Formula  Symmetry  Theory  Remark  Energy of formation [eV per atom]
Sr2AlVO6  P4/mmm, #123  DFT-PBEsol  -  -2.9
BiScO3  I4/mcm, #140  DFT-PBE  -  -2.2
Cu2Ga2HfSnO8  Imm2, #44  DFT (r2SCAN)  -  -1.8
Tb4Co3Ga16  P4/mmm, #123  DFT-PBE  -  -0.5
Al3AsP2  P3m1, #156  DFT (r2SCAN)  -  -0.7
ReSeTe  Pm, #6  DFT (LDA)  doubtful: it includes the strain energy of another functional's geometry  -0.1
Hg2Zn2S3Se  P3m1, #156  revPBE+D3(BJ)  -  -0.5
YInGa2O6  P-3m1, #164  LAK  doubtful: it includes the strain energy of another functional's geometry  -2.6